r²SCAN+rVV10//rev-vdW-DF2 run on the reaction Mo(NH2)I3* → MoI3* + NH2* on Mo/N-terminated β-Mo2N(001) (remark: this method puts whole depositions too far uphill; the program warned about an electronic state; close to its periodic image, so may depend on the cell's size) finished: reaction energy E_rxn, non-interacting separate adsorbates = 0.92 eV